Computed values

gas-phase dissociative ionization e⁻ + EtSH → C2H5⁺ + SH + 2 e⁻, parent molecule: ethanethiol / r2SCAN-D4//ωB97X-D3(BJ) (remark: not checked against measurements) / thermochemical onset at 0 K: 11.17 eV
the gas-phase dissociative electron attachment e⁻ + RuMe(CO) → Ru(CO) + CH3⁻ / ωB97M-V//ωB97X-D3(BJ) (remark: not checked against measurements) / thermochemical onset at 0 K: 2.23 eV
the gas-phase dissociative electron attachment e⁻ + V(O)H → VO⁻ + H / PBE0-D3(BJ)//ωB97X-D3(BJ) (remark: not checked against measurements) / thermochemical onset at 0 K: 1.37 eV
gas-phase ion-pair dissociation e⁻ + Si(SiH₃)F₃ → Si(SiH₃)F₂⁺ + F⁻ + e⁻ / B2GP-PLYP-D3(BJ)//ωB97X-D3(BJ) (remark: not checked against measurements) / thermochemical onset at 0 K: 10.84 eV
dissociative ionization of gaseous GeCl₂(OH) by electron impact to give GeCl₂ + OH⁺ + 2 e⁻ / B2GP-PLYP-D3(BJ)//ωB97X-D3(BJ) (remark: not checked against measurements) / thermochemical onset at 0 K: 15.14 eV
gas-phase electron-impact dissociative ionization e + HfF₄(AsH₃) → HfF₄⁺ + AsH₃ + 2e / PBE0-D3(BJ)//ωB97X-D3(BJ) (remark: not checked against measurements) / thermochemical onset at 0 K: 14.18 eV
gas-phase dissociative electron attachment e⁻ + ZrCl3(OSiMe3) → ZrCl2(OSiMe3) + Cl⁻ / ωB97M-V//ωB97X-D3(BJ) (remark: not checked against measurements) / thermochemical onset at 0 K: 1.42 eV
dissociative electron ionisation of an isolated IrO₂Cl molecule into IrOCl⁺, atomic oxygen and 2 outgoing electrons / r2SCAN-D4//ωB97X-D3(BJ) (remark: not checked against measurements) / thermochemical onset at 0 K: 15.18 eV
the gas-phase dissociative ionization e⁻ + Ta(NtBu)Br2 → TaBr2⁺ + NtBu + 2 e⁻ / ωB97M-V//ωB97X-D3(BJ) (remark: not checked against measurements) / thermochemical onset at 0 K: 13.75 eV
gas-phase electron-impact dissociative ionization e + CuCl(PF₃) → CuCl⁺ + PF₃ + 2e / PBE0-D3(BJ)//ωB97X-D3(BJ) (remark: not checked against measurements) / thermochemical onset at 0 K: 11.56 eV
gas-phase ion-pair formation e⁻ + NiMe → Ni⁺ + CH3⁻ + e⁻ / r2SCAN-D4//ωB97X-D3(BJ) (remark: not checked against measurements; the double hybrid and the other functionals disagree) / thermochemical onset at 0 K: 10.82 eV
dissociative electron ionisation of an isolated MoF₂Cl₃ molecule into MoFCl₃⁺, atomic fluorine and 2 outgoing electrons / ωB97M-V//ωB97X-D3(BJ) (remark: not checked against measurements) / thermochemical onset at 0 K: 12.52 eV
gas-phase ion-pair dissociation e⁻ + RuBr₂(CO)₂ → RuBr(CO)₂⁺ + Br⁻ + e⁻ / B2GP-PLYP-D3(BJ)//ωB97X-D3(BJ) (remark: not checked against measurements) / thermochemical onset at 0 K: 7.97 eV
gas-phase dissociative electron attachment e⁻ + As(NMe2)3 → As(NMe2)2⁻ + NMe2 / B2GP-PLYP-D3(BJ)//ωB97X-D3(BJ) (remark: not checked against measurements) / thermochemical onset at 0 K: 1.66 eV
the gas-phase dissociative ionization e⁻ + CF3NF2 → NF2CF2⁺ + F + 2 e⁻, parent molecule: pentafluoromethylamine / r2SCAN-D4//ωB97X-D3(BJ) / thermochemical onset at 0 K: 13.96 eV
gas-phase electron-impact dissociative ionization e + Ni(CO)₃(PH₃) → Ni(CO)₃⁺ + PH₃ + 2e / B2GP-PLYP-D3(BJ)//ωB97X-D3(BJ) (remark: not checked against measurements; the double hybrid and the other functionals disagree) / thermochemical onset at 0 K: 11.04 eV